Calculations on monoclinic Pt2Fe2NiSi2 in Cm with r2SCAN (remark: doubtful: the cell and its end members may not have kept one structure) yield an energy relative to the composition-weighted average of Pt2Ni3Si2 and Pt2Fe3Si2 in their C2/m forms of 16.40 meV/atom.